Calculated properties

According to DFT (r2SCAN), Bi migration in bulk Rh (remark: this method missed its lab check) has an energy of the substitutional Bi above the most stable state of Bi there of 0.00 eV and an energy of the pair of substitutional Bi and a vacancy on Rh sites above the most stable state of Bi there of 1.20 eV.